First-principles data

Calculations on CuSiPS (No. 156) with r²SCAN+rVV10 yield a magnetization M of 0.00 μ_B/atom.

Calculations on the (11-22) surface plane of Ti2Be3Ge (No. 194) with r2SCAN meta-GGA yield a surface formation energy of 2.17 J/m².